Simulation summary

DFT (LDA) predicts that W2MoSi6 (C222) (-2.4% biaxial strain in the (010) plane) has a frequency of the lowest Γ-point optical mode (negative values denote imaginary frequencies) of 161.8 cm⁻¹.
DFT-PBE predicts that ruthenium (Ru) has a frequency of the lowest Γ-point optical mode (negative values denote imaginary frequencies) of 194.4 cm⁻¹.
SevenNet-l3i5 (machine-learned potential) predicts that K1 La1 O6 Zr2 (Amm2, orthorhombic) has a frequency of the lowest Γ-point optical mode (negative values denote imaginary frequencies) of -34.91 cm⁻¹.
DFT-PBE gives Ce1 P2 Pd2 (I4/mmm, tetragonal) a frequency of the lowest Γ-point optical mode (negative values denote imaginary frequencies) of 77.06 cm⁻¹.
DFT-r2SCAN predicts that a sheet of Ca2CuO2Br2 has a frequency of the lowest Γ-point optical mode (negative values denote imaginary frequencies) of 57.11 cm⁻¹.
PET-OMAD-S+D3(BJ) (machine-learned potential) predicts that zinc germanium nitride (ZnGeN₂) (P3m1, trigonal) (keeping the ZnSiN₂ lattice) has a frequency of the lowest Γ-point optical mode (negative values denote imaginary frequencies) of 73.54 cm⁻¹.
DFT-PBE predicts that indium phosphide (InP) (applied [110]–[001] shear of +1.2%) has a frequency of the lowest Γ-point optical mode (negative values denote imaginary frequencies) of 281.8 cm⁻¹.
MACE-MPA-0 (machine-learned potential) predicts that Ga4P2AsSb (R3m) (on the lattice of In4P2AsSb) has a frequency of the lowest Γ-point optical mode (negative values denote imaginary frequencies) of 43.83 cm⁻¹.
rVV10 predicts that Bi1 Nb1 O6 Sn2 (Pmm2, orthorhombic) has a frequency of the lowest Γ-point optical mode (negative values denote imaginary frequencies) of -167.3 cm⁻¹.
PET-MAD-S 1.6 (machine-learned potential) gives Ag5 Al3 Sb4 (Pmm2, orthorhombic) a frequency of the lowest Γ-point optical mode (negative values denote imaginary frequencies) of -50.67 cm⁻¹.
MACE-MPA-0 (machine-learned potential) gives C2 Ga1 In1 Mn6 (P4/mmm, tetragonal) a frequency of the lowest Γ-point optical mode (negative values denote imaginary frequencies) of 105.8 cm⁻¹.
PET-OMAD-S (machine-learned potential) predicts that L12 Ni3Ge (Pm-3m) (at 2 GPa) has a frequency of the lowest Γ-point optical mode (negative values denote imaginary frequencies) of 176.5 cm⁻¹.
DFT (LDA) predicts that K4 S4 Sn1 (P-43m, cubic) has a frequency of the lowest Γ-point optical mode (negative values denote imaginary frequencies) of 44.88 cm⁻¹.
PET-MAD-S 1.6 (machine-learned potential) predicts that mercury telluride (HgTe) (P3₂21, trigonal) (under biaxial strain of +0.75% in the (0001) plane) has a frequency of the lowest Γ-point optical mode (negative values denote imaginary frequencies) of 21.93 cm⁻¹.
DFT-PBE gives Cd3S2Se (P3m1) (-3% biaxial strain in the (0001) plane, other dimensions held) a frequency of the lowest Γ-point optical mode (negative values denote imaginary frequencies) of 29.78 cm⁻¹.
PET-OMat-S (machine-learned potential) predicts that Si3 Sn5 (R3m, rhombohedral) has a frequency of the lowest Γ-point optical mode (negative values denote imaginary frequencies) of 34.78 cm⁻¹.